Simulation summary

bare Si(100), with buckled dimers (p(2×2)) versus amorphous Si2N2O with 1.7 NH2, 3.4 OH and 3.4 NH per nm², initial uptake of Ge2H6 with no inhibitor, precursor at 10 Pa by transition-state theory on optB88-vdW//r2SCAN+rVV10 (no better than guessing on published processes) (remark: r2SCAN+rVV10 missed its lab check on sticking probabilities; first steps on ideal surfaces, not a film's selectivity; one patch of a glass that a learned potential made; the slab has a lower form; this approach missed its lab check on selectivity; uptake on Si2N2O is rough) → log10 of the uptake rate on bare Si over that on Si2N2O (400 °C) 12.6, log10 of the uptake rate on bare Si over that on Si2N2O (500 °C) 11.0